DFT results

Y-V co-doped m-ZrO2 (P21/c), 6.25 cat% Y and 6.25 cat% V, zero external stress, random alloy modelled by one Zr28Y2V2O64 SQS | r2SCAN+rVV10 | average Born effective charge of Y: 4.02 e | average Born effective charge of Zr: 5.34 e | average Born effective charge of V: 5.54 e | average Born effective charge of O: -2.63 e